Simulation summary

According to r2SCAN+rVV10, Cl1 Li1 P1 Y1 [R3m, No. 160] (biaxial ε_∥ = +0.75%, (0001) plane) has a ΔE vs. the undeformed cell of 0.787 meV per atom and a mean biaxial stress (tension positive) of 0.879 GPa.

According to PBEsol, MgSiO3 (magnesium metasilicate) [Cm, No. 8] (biaxial ε_∥ = -0.75%, (100) plane) has a ΔE vs. the undeformed cell of 0.336 meV per atom and a mean biaxial stress (tension positive) of -0.960 GPa.

According to EAM (force field), Fe3CoPdNi [Cm] (+2.4% uniaxial strain along [001], other dimensions held) has a ΔE vs. the undeformed cell of 4.574 meV per atom and an axial stress under uniaxial loading (tensile positive) of 4.862 GPa.

At the Stillinger-Weber (force field) level, Cd1 S2 Zn1 [P3m1, No. 156] (biaxial ε_∥ = -4.5%, (0001) plane) shows a ΔE vs. the undeformed cell of 40.41 meV per atom and a mean biaxial stress (tension positive) of -6.325 GPa.

According to PET-OMat-S (machine-learned potential), NiGa2O4 (nickel gallium oxide) [R3m, No. 160] (+1.5% strain applied along the [0001] axis) has a ΔE vs. the undeformed cell of 1.706 meV per atom and an axial stress under uniaxial loading (tensile positive) of 3.449 GPa.

At the PET-OMat-S (machine-learned potential) level, a two-dimensional crystal of Nb1 S4 Se4 Ta1 Zr2 (under an in-plane biaxial strain of -0.75%) shows a ΔE vs. the undeformed cell of 1.188 meV per atom and a mean normal membrane stress (tension positive) of -0.697 N/m.

At the PET-OMat-S (machine-learned potential) level, a two-dimensional crystal of PbO (plumbous oxide) (under an in-plane biaxial strain of +1.5%) shows a ΔE vs. the undeformed cell of 3.148 meV per atom and a mean normal membrane stress (tension positive) of 0.783 N/m.

At the MACE-MPA-0 (machine-learned potential) level, Li4Fe4As3Bi [P4mm] (-1.6% uniaxial strain along [001]) shows a ΔE vs. the undeformed cell of 1.024 meV per atom and an axial stress under uniaxial loading (tensile positive) of -1.289 GPa.

According to PET-OMat-S (machine-learned potential), Nb4AsP3 [C2] (+1.6% biaxial strain in the (001) plane) has a ΔE vs. the undeformed cell of 10.02 meV per atom and a mean biaxial stress (tension positive) of 5.827 GPa.

At the PET-OMat-S (machine-learned potential) level, Al3 In2 N6 Y1 [Cm, No. 8] (biaxial ε_∥ = -1%, (001) plane) shows a ΔE vs. the undeformed cell of 2.145 meV per atom and a mean biaxial stress (tension positive) of -2.571 GPa.

At the WC level, rhombohedral BaTiO3 [R3m] (+1% biaxial strain in the (0001) plane) shows a ΔE vs. the undeformed cell of 2.742 meV per atom and a mean biaxial stress (tension positive) of 3.345 GPa.

At the PBE level, inverse spinel magnesium gallium oxide [Imma, No. 74] (-1.6% strain applied along the [010] axis) shows a ΔE vs. the undeformed cell of 2.123 meV per atom and an axial stress under uniaxial loading (tensile positive) of -4.081 GPa.

At the PET-MAD-S 1.6 (machine-learned potential) level, Mg3 S3 Se1 Zn1 [Pmm2, No. 25] (biaxial ε_∥ = -2%, (001) plane) shows a ΔE vs. the undeformed cell of 3.613 meV per atom and a mean biaxial stress (tension positive) of -1.297 GPa.

According to PET-MAD-S 1.6 (machine-learned potential), In2 S1 Te1 [Ima2, No. 46] ((001) in-plane biaxial strain of +2.4%, no out-of-plane cell relaxation) has a ΔE vs. the undeformed cell of 5.162 meV per atom and a mean biaxial stress (tension positive) of 1.079 GPa.

According to PBEsol, Mg2 O3 Zn1 [Immm, No. 71] (biaxial ε_∥ = -2.4%, (010) plane) has a ΔE vs. the undeformed cell of 11.86 meV per atom and a mean biaxial stress (tension positive) of -8.634 GPa.

At the PBE level, Hf2 O8 Ti1 Zr1 [C222, No. 21] (biaxial ε_∥ = +2.4%, (001) plane) shows a ΔE vs. the undeformed cell of 8.582 meV per atom and a mean biaxial stress (tension positive) of 4.209 GPa.

According to MACE-MPA-0 (machine-learned potential), Cs2ClBr [P4/mmm] (-1.5% biaxial strain in the (001) plane) has a ΔE vs. the undeformed cell of 1.997 meV per atom and a mean biaxial stress (tension positive) of -0.552 GPa.

According to r2SCAN, Al7 As2 P3 Sb2 [R3m, No. 160] (biaxial ε_∥ = -1.5%, (0001) plane) has a ΔE vs. the undeformed cell of 5.520 meV per atom and a mean biaxial stress (tension positive) of -2.561 GPa.

At the Stillinger-Weber (force field) level, a two-dimensional crystal of Mo1 Se4 W1 (uniaxial ΔL/L_0 = +3.6% along the in-plane direction orthogonal to a shortest lattice vector) shows a ΔE vs. the undeformed cell of 13.96 meV per atom and a uniaxial stress (tension positive) of 3.904 N/m.

At the Tersoff (force field) level, SiGe [Imm2] (-2.25% biaxial strain in the (100) plane, other dimensions held) shows a ΔE vs. the undeformed cell of 15.31 meV per atom and a mean biaxial stress (tension positive) of -5.366 GPa.

According to PBEsol, Zn4SnSiO8 [I-4] (-1.5% biaxial strain in the (110) plane, other dimensions held) has a ΔE vs. the undeformed cell of 4.449 meV per atom and a mean biaxial stress (tension positive) of -3.832 GPa.

At the MACE-MPA-0 (machine-learned potential) level, MgSiAs2 [R-3m] (+1% biaxial strain in the (0001) plane) shows a ΔE vs. the undeformed cell of 1.591 meV per atom and a mean biaxial stress (tension positive) of 1.325 GPa.

At the PBEsol level, MgGeN2 [R3m] (+1.6% biaxial strain in the (0001) plane) shows a ΔE vs. the undeformed cell of 5.910 meV per atom and a mean biaxial stress (tension positive) of 4.947 GPa.

According to MACE-MPA-0 (machine-learned potential), Pt6Ge2Si [P-6] (-2.4% biaxial strain in the (11-20) plane) has a ΔE vs. the undeformed cell of 4.159 meV per atom and a mean biaxial stress (tension positive) of -1.696 GPa.